Calculated properties

V3Cu3Sn2 (P-6m2) / MACE-MPA-0 (machine-learned potential) / K0 111 GPa
HfPbSr2O6 (Fm-3m) / SevenNet-l3i5 (machine-learned potential) / K0 132 GPa
zinc-blende BiGa / GGA-PBE / K0 36 GPa
Sn2Si5C2Ge5 (R3m) / PET-MAD-S 1.6 (machine-learned potential) / K0 84 GPa
Mo6SbTe8 (R-3) / PET-OMAD-S (machine-learned potential) / K0 54 GPa
Zn6SeTe5 (Cm) / GGA-PBEsol / K0 53 GPa
Ga3As2P (P3m1), on the lattice of In3As2P / PET-MAD-S 1.6+D3(BJ) (machine-learned potential) / K0 25 GPa
HgGeSb2 (R3m) / MACE-MPA-0 (machine-learned potential) / K0 41 GPa
VOTe (Cmmm) / PET-OMat-S (machine-learned potential) / K0 91 GPa
NiCuSn8 (C222) / SevenNet-l3i5 (machine-learned potential) / K0 50 GPa
Ti2NbMoC4 (P2/m) / PET-MAD-S 1.6 (machine-learned potential) / K0 250 GPa
HfAl2CaO6 (P4/mmm) / MACE-MPA-0 (machine-learned potential) / K0 190 GPa
alpha-Ca / GGA-PBEsol / K0 18 GPa; vs observed: bulk modulus 17 GPa (fcc)
hexagonal GaN / GFN1-xTB (tight binding) / K0 98 GPa; vs observed: bulk modulus 195 GPa (wurtzite)
YScN2 (P4/mmm), in the ScInN2 lattice / MACE-MPA-0 (machine-learned potential) / K0 233 GPa
tetragonal GeO2 / GGA-PBE / K0 203 GPa; vs observed: bulk modulus 265 GPa (rutile, single crystal, isothermal, K' assumed 4, diamond anvil cell XRD)